Calculated properties

When a sheet of SnNiO$_2$Cl$_2$ (+1.5% uniaxial strain along the shortest lattice vector) is calculated with rSCAN (remark: doubtful), the IP is 4.83 eV.

We ran DFT (PBE) on a sheet of Sb2Se2Te and found that its IP is 5.53 eV.